First-principles data

[r²SCAN] rhombohedral NaAuC2N2 (space group R-3): average electron effective mass = 0.27 m0
[GGA-PBE] YSc2AlN4 (space group I-4m2): average electron effective mass = 0.24 m0
[GGA-PBEsol] rhombohedral LiNbCl6 (space group R-3), -2.4% uniaxial strain along [0001]: average electron effective mass = 1.43 m0
[GGA-PBEsol] tetragonal Ruddlesden-Popper Sr3Hf2O7 (space group I4/mmm), at 6 GPa: average electron effective mass = 0.47 m0
[DFT-LDA] Zn5SSe3Te (space group Imm2), +3% biaxial strain in the (001) plane: average electron effective mass = 0.09 m0
[DFT-LDA] trigonal Cd7ZnS8 (space group P3m1), -0.8% biaxial strain in the (11-20) plane: average electron effective mass = 0.11 m0
[TPSS] orthorhombic Rb2S3 (space group Cmc21), on the lattice of K2S3: average electron effective mass = 0.56 m0
[DFT-LDA] monoclinic Cu2PbO2 (space group C2/c), +6.75% shear strain between [100] and [010]: average electron effective mass = 0.38 m0
[rev-vdW-DF2] rhombohedral NaLiNb2O6 (space group R3), +1.2% biaxial strain in the (0001) plane: average electron effective mass = 1.39 m0
[DFT-LDA] tetragonal LiZn2InSe4 (space group I-42m), at 0.5 GPa: average electron effective mass = 0.13 m0
[GGA-PBE] monoclinic Zn2GeSiN4 (space group Pc): average electron effective mass = 0.25 m0
[GGA-PBEsol] MnTiO3-I: average electron effective mass = 2.25 m0